DFT results

When the (011) face of GaAgTeSe in I212121 (terminated by Se over Ga and, on the other side, terminated by Ag over Te) is calculated with r2SCAN+rVV10, the mean surface energy γ is 0.42 J/m² and the average isotropic surface stress (positive = tensile) is 0.2 N/m.
When a Pb dopant on a Bi site in guanajuatite (bismuth(III) selenide) (4c site (0.01, 0.25, 0.17)) is calculated with DD-RSH-CAM, the transition level (-/+) above Ev is 0.50 eV and the transition level (-/+) below Ec is 0.96 eV.